InAlGa2P2Bi2 (space group Amm2) was studied in WC (remark: doubtful: it includes the strain energy of another functional's geometry), where its formation energy referenced to the Amm2 phases of InGa₃P₂Bi₂ and InAl₃P₂Bi₂ equals 2.589 meV/atom.